{"formula": "orthorhombic zinc germanide (Zn₃Ge)", "sg": "No. 59", "case": "in the unit cell of Cu₃Ge", "xc": "GGA-PBEsol", "optical reflectance for 589 nm light [%]": 87.07, "refractive index at a wavelength of 589 nm": 2.016, "extinction coefficient k at 589 nm": 7.298, "refractive index at a wavelength of 193 nm": 0.284, "extinction coefficient k at 193 nm": 2.258}
{"formula": "hexagonal iron nickel antimonide (FeNiSb)", "sg": "No. 189", "xc": "BEEF-vdW", "remark": "not the ground state", "N(E) within ~0.2 eV of EF [states/eV per atom]": 0.852, "degree of spin polarisation around EF [%]": -46.11, "max. atomic spin moment ms [μ_B]": 2.400}
{"formula": "tetragonal Co₅Al intermetallic", "sg": "No. 123", "xc": "GGA-PBEsol", "atomic volume [Å³/atom]": 11}
{"formula": "tetragonal Ga₂AlP₂As", "sg": "No. 139", "xc": "PET-OMAD-S (machine-learned potential)", "remark": "without LO-TO splitting", "highest phonon wavenumber at q = 0 (without LO–TO splitting) [cm-1]": 265}
{"formula": "tetragonal CuPN₂", "sg": "No. 122", "xc": "PET-OMAD-S (machine-learned potential)", "formation energy per atom [eV atom⁻¹]": -0.3}
{"formula": "I2Br", "sg": "C2", "case": "+1% uniaxial strain along [100], other dimensions held", "xc": "PBEsol+D3(BJ)", "CBM effective mass [mₑ]": 0.72}
{"formula": "orthorhombic Ir₂Pd₂CoNi₃Si₄", "sg": "No. 25", "xc": "SevenNet-0 (machine-learned potential)", "modulus of rigidity (Hill average) [GPa]": 34.22, "VRH-averaged elastic modulus E [GPa]": 97.94, "max. Γ phonon freq. (computed cell) [cm-1]": 434.7, "ΔE relative to the Fmm2 configuration [meV atom⁻¹]": -0.099, "Poisson's ratio from the Hill-averaged bulk and shear moduli": 0.431, "longitudinal wave velocity of the polycrystalline aggregate [km/s]": 5.217}
{"formula": "triclinic C₆H₁₇PN₂O₅", "sg": "No. 2", "xc": "rVV10", "remark": "doubtful: the cell isn't fully relaxed", "CBM effective mass [mₑ]": 0.78}